Relaxed structures from a DFT study of a Ga vacancy near the interface of SiO2 on the polar faces of Al0.25Ga0.75N

They can include metastable forms and reference structures, such as a clean host or a free molecule. Learned potentials proposed many of the starting structures, and made any amorphous part.

A periodic cell (Al20Ga58H6N75O73Si33, charge +3), relaxed in r2SCAN:
265
Lattice="11.4786 0 0 -0.4415 11.4701 0 0.8757 -0.6175 24.9292" pbc="T T T"
N 2.284 8.81 0.437
N 8.47 7.146 0.505
N 4.601 11.035 0.595
N 9.383 4.127 0.696
N 3.273 5.686 0.721
N 0.139 6.42 0.7
N 5.401 7.896 0.691
N 6.22 4.859 0.751
N 1.862 0.389 0.856
N 10.351 1.103 0.949
N 7.203 1.87 0.883
N 1.011 3.364 0.853
N 10.734 9.532 0.853
N 7.758 10.289 0.867
N 4.111 2.663 0.951
Ga 8.007 5.372 1.244
Ga 1.901 7.005 1.245
Ga 10.271 7.679 1.219
Ga 4.071 9.265 1.194
Ga 6.768 0.051 1.347
Ga 3.719 0.817 1.295
Ga 11.135 4.672 1.326
Ga 7.193 8.48 1.302
Al 1.037 10.037 1.254
Al 0.576 1.624 1.45
Ga 8.992 2.363 1.401
Ga 2.764 3.943 1.413
Al 4.997 6.138 1.367
Al 9.464 10.823 1.433
Ga 5.885 3.137 1.491
N 10.253 7.685 3.218
N 4.082 9.187 3.223
N 1.08 9.95 3.197
N 6.753 0.051 3.326
N 3.7 0.82 3.287
N 0.606 1.608 3.329
N 11.149 4.655 3.292
N 8.012 5.411 3.255
N 4.983 6.179 3.282
N 1.949 6.975 3.257
N 7.138 8.448 3.279
N 9.421 10.759 3.33
N 8.951 2.37 3.364
N 5.884 3.167 3.419
N 2.786 3.957 3.363
Al 5.393 7.947 3.843
Ga 10.768 9.462 3.838
Ga 1.927 0.29 3.863
Ga 10.305 1.094 3.91
Ga 4.096 2.615 3.93
Ga 1.011 3.401 3.933
Ga 9.372 4.175 3.911
Al 6.294 4.937 3.906
Al 3.236 5.709 3.889
Ga 0.145 6.446 3.854
Ga 8.498 7.18 3.872
Al 2.357 8.721 3.862
Ga 7.639 10.236 3.898
Ga 4.538 10.98 3.889
Ga 7.187 1.844 3.952
N 1.911 0.297 5.835
N 6.3 4.927 5.825
N 3.205 5.708 5.813
N 5.383 7.975 5.782
N 2.376 8.691 5.812
N 10.753 9.468 5.814
N 10.296 1.076 5.878
N 7.168 1.805 5.918
N 4.093 2.603 5.896
N 0.973 3.404 5.886
N 9.419 4.168 5.887
N 0.157 6.412 5.858
N 8.505 7.196 5.86
N 7.599 10.266 5.939
N 4.56 10.962 5.876
Al 6.702 0.062 6.421
Ga 8.96 2.358 6.442
Ga 2.76 3.911 6.44
Al 11.162 4.658 6.436
Al 1.9 6.935 6.404
Ga 10.287 7.702 6.442
Ga 7.14 8.427 6.425
Al 4.107 9.213 6.428
Ga 1.037 9.982 6.435
Ga 9.443 10.746 6.401
Ga 3.674 0.795 6.47
Ga 0.598 1.586 6.455
Ga 5.867 3.146 6.469
Ga 8.055 5.41 6.494
Ga 4.975 6.19 6.476
N 11.159 4.627 8.342
N 1.904 6.898 8.326
N 4.153 9.172 8.349
N 6.709 0.061 8.368
N 3.656 0.827 8.447
N 0.613 1.532 8.429
N 8.95 2.333 8.406
N 2.796 3.857 8.401
N 10.248 7.74 8.422
N 1.028 10.032 8.425
N 9.413 10.723 8.428
N 5.855 3.161 8.476
N 8.008 5.396 8.475
N 5.038 6.178 8.501
N 7.104 8.431 8.512
Ga 7.609 10.243 8.61
Ga 7.179 1.835 8.947
Al 4.097 2.611 8.943
Ga 0.094 6.425 8.923
Ga 2.356 8.7 8.892
Al 1.928 0.307 9.005
Ga 10.286 1.058 8.974
Ga 1.012 3.355 9.006
Ga 9.398 4.132 8.99
Ga 3.247 5.624 9.015
Al 6.299 4.893 9.125
Ga 8.507 7.176 9.069
Al 5.361 7.941 9.104
Ga 10.758 9.491 9.093
Ga 4.53 10.959 9.08
N 4.078 2.642 10.807
N 2.352 8.587 10.827
N 10.29 1.087 10.901
N 9.422 4.087 10.922
N 11.582 6.472 10.863
N 1.933 0.327 10.955
N 7.272 1.79 11.028
N 0.969 3.297 10.982
N 3.167 5.638 11.034
N 8.512 7.184 11.037
N 4.431 10.893 11.007
N 6.306 4.867 11.118
N 5.277 7.974 11.123
N 10.85 9.528 11.134
Al 1.841 6.881 11.175
Ga 3.776 0.862 11.362
N 7.289 0.583 11.491
Al 0.605 1.544 11.492
Ga 11.197 4.678 11.537
Al 9.176 2.411 11.607
Ga 7.061 8.186 11.643
Al 3.9 9.268 11.646
Ga 1.253 9.97 11.573
Ga 5.712 3.123 11.701
Ga 2.723 3.822 11.68
Ga 8.149 5.334 11.695
Ga 4.896 6.118 11.822
Ga 10.307 7.696 11.778
Ga 9.971 10.965 11.934
O 7.636 9.534 12.675
O 7.298 0.588 12.829
O 11.67 0.749 13.083
O 5.209 2.133 13.144
O 2.568 9.67 13.078
H 2.777 3.686 13.196
O 9.494 2.274 13.292
O 11.423 5.177 13.26
H 10.384 7.855 13.296
O 8.751 5.343 13.386
O 5.097 6.147 13.637
Si 7.499 10.735 13.708
O 9.546 -0.271 13.815
Si 10.409 1.208 14.055
Si 10.137 5.312 14.223
Si 5.298 2.505 14.726
O 3.609 7.95 14.687
Si 2.954 9.412 14.694
O 6.478 3.624 14.824
O 4.106 10.534 14.843
Si 4.276 6.499 15.005
O 6.691 10.6 15.054
O 3.813 2.93 15.17
O 10.21 4.069 15.245
O 3.044 5.443 15.184
O 10.171 6.624 15.2
O 10.872 1.579 15.518
O 5.758 1.247 15.629
O 1.242 3.451 15.699
Si 5.717 -0.346 15.781
Si 2.772 3.976 15.835
O 1.803 9.518 15.801
O 7.851 5.68 15.933
Si 11.187 3.117 16.078
Si 7.222 4.184 16.159
Si 9.033 6.752 16.341
O 5.157 6.621 16.38
O 8.646 8.339 16.485
O 10.885 9.762 16.659
O 8.241 3.078 16.751
Si 0.92 9.429 17.188
O 6.039 4.342 17.256
O 5.034 10.625 17.273
O 3.095 4.015 17.379
Si 9.437 9.477 17.357
O 10.715 3.167 17.621
O 8.504 10.797 17.576
Si 5.666 5.841 17.757
O 9.551 6.289 17.797
O 1.006 7.965 17.913
Si 9.149 3.042 18.113
O 1.448 10.565 18.232
O 7.002 6.387 18.531
Si 3.193 4.728 18.807
O 4.461 5.748 18.816
O 9.835 8.987 18.846
Si 5.396 -0.38 18.856
O 8.972 1.641 18.863
Si 8.469 0.117 18.956
O 4.457 0.939 18.995
O 1.865 5.62 19.019
Si 8.501 5.866 18.971
O 8.645 4.247 19.076
O 6.893 0.084 19.173
Si 1.38 7.139 19.294
O 4.473 9.798 19.722
Si 1.701 -0.316 19.757
O 3.429 3.481 19.787
O 2.098 1.244 19.914
Si 3.596 1.892 20.023
O 2.613 7.929 19.96
Si 9.952 9.896 20.198
O 8.658 10.848 20.25
O 11.209 10.9 20.179
O 8.944 6.552 20.347
O 11.601 6.963 20.313
Si 3.304 9.19 20.694
O 2.201 10.37 20.812
Si 10.221 7.186 21.115
O 10.043 8.782 21.345
O 4.376 1.868 21.432
O 5.776 -0.285 22.074
O 3.652 8.684 22.208
Si 5.241 1.141 22.566
O 10.143 6.489 22.609
O 5.338 4.157 23.234
O 1.575 7.283 23.211
O 6.131 8.615 23.173
O 11.471 4.242 23.293
O 2.736 4.665 23.345
O 6.438 1.909 23.36
O 10.159 1.884 23.405
O 8.774 4.105 23.394
O 7.388 6.226 23.395
O 1.52 0.857 23.501
O 4.66 6.585 23.535
Si 2.707 8.363 23.512
Ga 6.005 10.355 23.516
O 8.19 -0.582 23.592
O 8.704 8.301 23.588
O 4.104 0.653 23.702
Ga 7.01 3.688 23.71
Ga 1.177 5.551 23.659
Si 8.945 6.714 23.687
O 1.996 9.838 23.668
O 10.325 10.315 23.661
Si 10.194 3.434 23.799
Si 4.187 5.046 23.838
Si 6.136 7.206 23.832
Ga 11.258 0.566 23.882
Si 2.702 -0.074 24.014
Si 8.845 9.827 24.016
H 8.044 1.222 24.785
H 1.915 2.735 24.755
H 11.546 9.013 24.76
H 5.08 2.088 24.865

A periodic cell (Al20Ga58H6N75O73Si33, charge +3), relaxed in r2SCAN:
265
Lattice="11.4786 0 0 -0.4415 11.4701 0 0.8757 -0.6175 24.9292" pbc="T T T"
N 2.29 8.825 0.448
N 8.481 7.166 0.494
N 4.607 11.049 0.619
N 9.383 4.142 0.715
N 3.277 5.698 0.744
N 0.142 6.436 0.72
N 5.404 7.911 0.706
N 6.223 4.883 0.766
N 1.869 0.397 0.87
N 7.205 1.887 0.894
N 1.012 3.379 0.872
N 10.74 9.548 0.865
N 7.764 10.302 0.858
N 10.351 1.112 0.958
N 4.108 2.676 0.965
Ga 4.074 9.278 1.235
Ga 3.724 0.828 1.338
Ga 8.016 5.402 1.271
Ga 1.9 7.023 1.28
Ga 10.272 7.698 1.251
Ga 7.202 8.494 1.323
Al 1.039 10.046 1.291
Ga 6.779 0.064 1.378
Ga 8.996 2.377 1.431
Ga 11.137 4.688 1.355
Al 4.997 6.162 1.403
Al 0.579 1.637 1.469
Ga 5.886 3.155 1.511
Ga 2.76 3.957 1.451
Al 9.464 10.83 1.457
N 10.246 7.708 3.245
N 4.08 9.213 3.249
N 1.073 9.971 3.224
N 6.75 0.07 3.332
N 3.7 0.84 3.314
N 0.601 1.629 3.345
N 11.142 4.677 3.31
N 8.008 5.442 3.269
N 4.976 6.208 3.305
N 1.941 6.999 3.28
N 7.133 8.474 3.284
N 9.413 10.773 3.338
N 8.949 2.385 3.388
N 5.879 3.192 3.43
N 2.774 3.982 3.389
Ga 1.924 0.309 3.899
Ga 9.364 4.201 3.938
Al 6.287 4.966 3.935
Al 3.23 5.736 3.93
Ga 0.135 6.466 3.897
Ga 8.485 7.217 3.922
Al 5.399 7.977 3.895
Al 2.354 8.745 3.902
Ga 10.756 9.486 3.893
Ga 4.548 11.003 3.943
Ga 10.305 1.093 3.951
Ga 7.174 1.856 3.986
Ga 4.089 2.642 3.965
Ga 0.998 3.421 3.975
Ga 7.634 10.257 3.953
N 6.28 4.971 5.835
N 3.19 5.743 5.841
N 5.387 8.022 5.82
N 2.366 8.724 5.837
N 1.902 0.332 5.856
N 10.294 1.075 5.894
N 7.143 1.825 5.934
N 4.068 2.646 5.913
N 0.943 3.433 5.924
N 9.394 4.201 5.898
N 0.139 6.428 5.891
N 8.479 7.248 5.893
N 10.734 9.503 5.859
N 7.583 10.304 5.929
N 4.567 11 5.922
Ga 8.952 2.366 6.429
Al 1.883 6.969 6.444
Al 6.724 0.08 6.53
Ga 3.668 0.834 6.497
Ga 0.582 1.608 6.508
Ga 5.85 3.191 6.492
Ga 2.733 3.952 6.487
Al 11.124 4.68 6.494
Ga 8.029 5.458 6.52
Ga 4.963 6.243 6.521
Ga 10.267 7.727 6.484
Al 4.102 9.245 6.478
Ga 1.027 10.019 6.478
Ga 9.384 10.758 6.513
Ga 7.136 8.512 6.556
N 8.956 2.315 8.336
N 2.739 3.908 8.443
N 11.073 4.634 8.425
N 1.866 6.935 8.351
N 10.238 7.75 8.445
N 4.137 9.22 8.391
N 1.04 10.083 8.45
N 6.717 0.124 8.474
N 3.637 0.888 8.455
N 0.607 1.564 8.473
N 5.813 3.244 8.451
N 7.973 5.441 8.486
N 4.997 6.249 8.53
N 9.371 10.736 8.488
N 7.099 8.511 8.57
Ga 2.343 8.729 8.947
Ga 10.275 1.074 9.016
Ga 7.177 1.942 8.991
Al 4.076 2.672 8.952
Ga 9.283 4.082 8.989
Ga 0.069 6.437 8.974
Al 1.937 0.354 9.079
Ga 0.957 3.383 9.081
Ga 3.212 5.681 9.066
Ga 8.479 7.223 9.111
Ga 10.767 9.509 9.088
Ga 4.508 11.027 9.082
Al 6.253 4.969 9.153
Al 5.365 8.004 9.181
Ga 7.577 10.326 9.151
N 7.495 2.521 10.845
N 4.094 2.724 10.799
N 8.66 3.653 10.836
N 10.315 1.041 10.945
N 11.589 6.477 10.902
N 2.333 8.626 10.88
N 1.985 0.395 11.025
N 4.305 10.937 10.993
N 0.893 3.32 11.06
N 3.136 5.691 11.072
N 8.52 7.149 11.075
N 10.895 9.498 11.081
N 6.219 5.027 11.154
N 5.297 8.064 11.182
N 7.784 10.192 11.177
Al 1.829 6.934 11.302
Ga 3.857 1.005 11.556
Al 0.562 1.523 11.613
Ga 5.808 3.171 11.594
Ga 8.112 5.333 11.638
Ga 1.219 10.037 11.608
Ga 9.604 10.744 11.608
Ga 2.752 3.863 11.684
Ga 7.156 8.372 11.722
Al 3.891 9.286 11.696
Al 9.017 2.075 11.761
Ga 11.433 4.802 11.798
Ga 10.301 7.705 11.769
Ga 4.881 6.228 11.86
O 7.084 11.04 12.212
O 9.71 5.128 12.793
O 5.238 1.949 12.993
O 2.579 9.75 13.102
O 11.74 0.944 13.23
H 2.758 3.607 13.184
H 10.459 7.908 13.278
O 9.238 1.952 13.443
O 0.619 5.402 13.436
O 7.478 8.776 13.488
O 4.977 6.011 13.672
Si 7.595 10.347 13.727
O 9.209 10.902 13.709
Si 10.361 0.98 14.07
Si 10.662 5.313 14.184
Si 5.31 2.412 14.572
O 6.552 3.486 14.592
O 3.424 7.83 14.596
Si 2.984 9.37 14.676
O 4.293 10.305 14.807
O 3.872 2.97 14.997
O 10.476 3.967 15.026
Si 4.165 6.439 15.003
O 6.822 10.855 15.023
O 10.278 6.572 15.107
O 2.966 5.382 15.33
O 5.607 1.214 15.598
O 10.737 1.407 15.574
O 7.914 5.624 15.578
Si 5.796 -0.372 15.73
O 1.328 3.166 15.697
Si 2.796 3.845 15.823
O 1.879 9.558 15.819
Si 7.258 4.147 15.91
Si 11.239 2.921 16
Si 9.052 6.67 16.163
O 5.101 6.666 16.338
O 8.703 8.252 16.378
O 8.299 3.108 16.572
O 10.92 9.706 16.619
O 6.057 4.35 16.973
Si 0.956 9.408 17.163
O 5.082 10.618 17.236
Si 9.46 9.391 17.279
O 3.139 3.791 17.373
O 10.725 3.152 17.517
O 8.483 10.677 17.503
Si 5.671 5.793 17.616
O 9.525 6.134 17.61
O 1.052 7.942 17.889
Si 9.154 2.995 17.964
O 1.46 10.541 18.219
O 7.026 6.309 18.379
O 8.962 1.57 18.665
Si 3.22 4.628 18.739
O 4.52 5.603 18.719
Si 5.409 -0.405 18.813
Si 8.513 5.771 18.835
O 9.847 8.908 18.777
Si 8.47 0.052 18.852
O 1.92 5.578 18.914
O 4.459 0.908 18.978
O 8.624 4.154 18.973
O 6.904 0.052 19.154
Si 1.424 7.085 19.248
Si 1.699 -0.365 19.741
O 4.479 9.786 19.711
O 3.413 3.444 19.807
O 2.088 1.196 19.909
Si 3.581 1.85 19.997
O 2.653 7.862 19.951
Si 9.948 9.831 20.123
O 8.992 6.464 20.2
O 8.677 10.811 20.155
O 11.211 10.827 20.153
O 11.638 6.901 20.27
Si 3.312 9.15 20.671
O 2.197 10.316 20.794
Si 10.223 7.119 21.028
O 10.015 8.71 21.268
O 4.35 1.818 21.417
O 5.848 -0.261 22.107
O 3.658 8.68 22.206
O 10.1 6.46 22.542
Si 5.222 1.146 22.561
O 1.584 7.288 23.221
O 6.122 8.623 23.193
O 6.407 1.962 23.332
O 5.338 4.147 23.251
O 11.475 4.263 23.312
O 10.172 1.898 23.422
O 8.788 4.108 23.393
O 2.74 4.66 23.371
O 7.393 6.23 23.408
O 1.533 0.873 23.524
O 4.686 6.564 23.534
Si 2.71 8.377 23.518
O 8.192 -0.57 23.59
O 8.716 8.317 23.562
O 10.33 10.33 23.641
Ga 6.008 10.355 23.584
O 4.12 0.632 23.701
Ga 7.034 3.763 23.742
Ga 1.187 5.562 23.687
Si 8.958 6.732 23.668
O 2 9.85 23.661
Si 10.205 3.447 23.822
Ga 11.268 0.575 23.889
Si 4.183 5.046 23.877
Si 6.144 7.213 23.857
Si 2.705 -0.071 24.034
Si 8.853 9.838 24.012
H 8.069 1.236 24.797
H 1.919 2.753 24.775
H 11.558 9.021 24.772
H 5.055 2.098 24.879

A periodic cell (Al20Ga58H6N75O73Si33, charge +4, net moment 1 μB), relaxed in r2SCAN:
265
Lattice="11.4786 0 0 -0.4415 11.4701 0 0.8757 -0.6175 24.9292" pbc="T T T"
N 2.314 8.821 0.42
N 8.519 7.176 0.524
N 4.626 11.059 0.593
N 9.428 4.155 0.713
N 3.326 5.695 0.743
N 0.188 6.427 0.705
N 5.428 7.929 0.695
N 6.291 4.952 0.8
N 1.878 0.392 0.855
N 10.368 1.112 0.945
N 7.234 1.909 0.86
N 4.149 2.68 0.899
N 1.049 3.372 0.862
N 10.756 9.549 0.866
N 7.783 10.317 0.866
Ga 10.326 7.697 1.242
Ga 4.091 9.297 1.214
Ga 3.738 0.84 1.296
Ga 8.093 5.416 1.322
Ga 1.94 7.02 1.262
Ga 7.231 8.513 1.327
Al 1.06 10.042 1.273
Ga 6.798 0.089 1.354
Ga 9.026 2.386 1.418
Ga 2.8 3.946 1.433
Ga 11.186 4.686 1.357
Al 5.026 6.192 1.425
Al 0.593 1.635 1.457
Ga 5.918 3.181 1.454
Al 9.487 10.84 1.457
N 10.293 7.709 3.231
N 4.115 9.217 3.228
N 1.114 9.971 3.204
N 6.784 0.085 3.32
N 3.731 0.851 3.277
N 0.635 1.629 3.329
N 11.19 4.678 3.308
N 8.059 5.443 3.29
N 5.019 6.216 3.312
N 1.988 7.001 3.262
N 7.171 8.478 3.29
N 9.45 10.783 3.344
N 8.987 2.398 3.369
N 5.919 3.205 3.385
N 2.826 3.98 3.367
Ga 1.958 0.316 3.873
Ga 10.337 1.118 3.934
Ga 4.141 2.643 3.938
Ga 1.049 3.417 3.949
Ga 9.417 4.196 3.943
Al 6.332 4.964 3.927
Al 3.269 5.734 3.912
Ga 0.182 6.471 3.878
Ga 8.538 7.219 3.908
Al 5.43 7.984 3.875
Al 2.39 8.748 3.882
Ga 10.8 9.489 3.863
Ga 7.667 10.272 3.923
Ga 4.573 11.015 3.901
Ga 7.217 1.88 3.957
N 1.947 0.327 5.834
N 6.335 4.955 5.834
N 3.24 5.739 5.824
N 5.42 8.012 5.802
N 2.409 8.724 5.825
N 10.788 9.501 5.832
N 10.333 1.104 5.891
N 7.202 1.836 5.913
N 4.135 2.636 5.893
N 1.011 3.429 5.893
N 9.456 4.197 5.9
N 0.192 6.442 5.867
N 8.537 7.234 5.881
N 7.628 10.303 5.946
N 4.598 10.996 5.885
Al 6.739 0.102 6.446
Al 1.934 6.965 6.422
Al 4.14 9.246 6.444
Ga 9.471 10.777 6.428
Ga 3.704 0.832 6.47
Ga 0.637 1.614 6.478
Ga 8.992 2.385 6.463
Ga 5.908 3.173 6.494
Ga 2.797 3.939 6.452
Al 11.201 4.685 6.453
Ga 8.09 5.44 6.513
Ga 5.013 6.221 6.494
Ga 10.324 7.733 6.467
Ga 7.175 8.469 6.462
Ga 1.07 10.021 6.46
N 11.2 4.658 8.348
N 1.935 6.933 8.335
N 6.74 0.108 8.405
N 3.69 0.866 8.44
N 0.665 1.561 8.444
N 8.988 2.361 8.408
N 2.834 3.891 8.403
N 10.284 7.773 8.437
N 4.183 9.216 8.369
N 1.065 10.081 8.45
N 9.442 10.756 8.442
N 5.895 3.192 8.479
N 8.043 5.428 8.482
N 5.073 6.219 8.512
N 7.136 8.475 8.536
Ga 7.641 10.288 8.676
Ga 0.124 6.452 8.944
Ga 2.38 8.733 8.9
Ga 10.332 1.095 8.988
Ga 7.229 1.887 9.027
Al 4.136 2.647 8.952
Ga 1.051 3.387 9.026
Ga 9.439 4.159 9.002
Ga 3.281 5.657 9.022
Ga 4.546 11.017 9.036
Al 1.984 0.353 9.053
Al 6.331 4.923 9.137
Ga 8.541 7.206 9.087
Al 5.392 7.978 9.128
Ga 10.789 9.526 9.114
N 4.122 2.703 10.793
N 2.361 8.622 10.829
N 10.362 1.125 10.897
N 9.471 4.108 10.919
N 0.132 6.496 10.881
N 2.037 0.371 11.023
N 1.016 3.329 10.994
N 3.2 5.685 11.031
N 8.545 7.196 11.044
N 4.287 10.912 11.01
N 7.349 1.873 11.07
N 6.335 4.877 11.121
N 10.869 9.562 11.144
Al 1.863 6.909 11.183
N 5.3 8.011 11.153
N 7.369 0.538 11.473
Al 0.645 1.58 11.529
Ga 3.841 1.031 11.619
Al 9.161 2.413 11.58
Ga 11.221 4.692 11.55
Ga 1.258 10.008 11.595
Ga 5.814 3.057 11.652
Ga 2.77 3.872 11.667
Ga 8.18 5.334 11.675
Ga 7.096 8.178 11.682
Al 3.88 9.206 11.719
Ga 4.935 6.104 11.831
Ga 10.333 7.718 11.798
Ga 9.961 11.001 11.923
O 7.674 9.482 12.738
O 7.184 0.486 12.852
O 11.695 0.78 13.103
O 5.027 1.981 13.073
O 2.56 9.655 13.088
H 2.828 3.734 13.183
O 9.497 2.28 13.27
O 11.399 5.181 13.28
H 10.421 7.873 13.315
O 8.713 5.319 13.382
O 5.095 6.149 13.646
Si 7.5 10.737 13.706
O 9.557 -0.265 13.774
Si 10.399 1.215 14.039
Si 10.096 5.29 14.22
Si 5.178 2.364 14.68
O 3.428 7.816 14.657
Si 2.911 9.328 14.7
O 6.358 3.496 14.751
O 4.175 10.325 14.817
Si 4.222 6.433 14.993
O 6.746 10.564 15.091
O 3.702 2.776 15.155
O 10.15 4.048 15.243
O 3.052 5.317 15.16
O 10.092 6.599 15.201
O 10.804 1.55 15.53
O 5.668 1.126 15.58
O 1.169 3.411 15.687
Si 2.712 3.875 15.818
O 1.752 9.516 15.784
Si 5.292 11.007 15.761
O 7.755 5.605 15.884
Si 11.115 3.088 16.076
Si 7.118 4.105 16.082
Si 8.928 6.684 16.316
O 5.081 6.614 16.376
O 8.526 8.265 16.481
O 10.788 9.671 16.613
O 8.143 3.021 16.708
Si 0.828 9.37 17.142
O 5.928 4.293 17.167
Si 9.337 9.407 17.324
O 4.993 10.539 17.256
O 3.023 3.924 17.367
O 10.627 3.147 17.613
O 8.407 10.729 17.553
Si 5.594 5.785 17.721
O 9.455 6.214 17.77
O 0.958 7.908 17.863
Si 9.057 2.99 18.071
O 1.326 10.498 18.203
O 6.923 6.308 18.521
Si 5.314 -0.401 18.805
O 8.909 1.582 18.814
Si 3.117 4.675 18.773
O 4.394 5.677 18.788
O 9.749 8.931 18.817
Si 8.374 0.073 18.915
O 4.34 0.902 18.895
O 1.802 5.583 18.991
Si 8.423 5.789 18.954
O 6.794 0.103 19.139
O 8.537 4.171 19.056
Si 1.327 7.106 19.253
Si 1.572 -0.373 19.712
O 4.396 9.816 19.734
O 1.946 1.198 19.796
O 3.33 3.433 19.773
Si 3.439 1.831 19.904
O 2.556 7.899 19.939
Si 9.834 9.847 20.165
O 8.535 10.79 20.216
O 11.092 10.849 20.17
O 8.899 6.453 20.341
O 11.548 6.963 20.276
Si 3.216 9.177 20.665
O 2.096 10.346 20.779
Si 10.165 7.152 21.073
O 9.916 8.735 21.316
O 4.145 1.705 21.352
O 5.879 -0.271 22.053
O 3.608 8.718 22.196
Si 5.068 1.044 22.44
O 10.163 6.508 22.599
O 6.283 1.936 23.116
O 1.619 7.233 23.196
O 6.089 8.614 23.157
O 11.563 4.21 23.296
O 10.151 1.904 23.438
O 5.423 4 23.351
O 8.906 4.204 23.373
O 2.814 4.59 23.369
O 7.42 6.2 23.431
O 1.509 0.862 23.508
O 4.774 6.467 23.483
Si 2.681 8.373 23.506
O 8.19 -0.579 23.592
O 8.653 8.295 23.612
O 10.324 10.31 23.629
Ga 6.009 10.353 23.553
O 4.084 0.53 23.654
Ga 1.259 5.514 23.674
Si 9.018 6.733 23.714
O 1.911 9.81 23.678
Si 10.271 3.45 23.826
Ga 7.163 4.201 23.784
Ga 11.244 0.565 23.882
Si 4.249 4.978 23.885
Si 6.154 7.229 23.855
Si 2.652 -0.109 24.023
Si 8.852 9.833 24.017
H 8.129 1.258 24.764
H 5.089 2.115 24.812
H 1.946 2.749 24.764
H 11.567 9.034 24.774
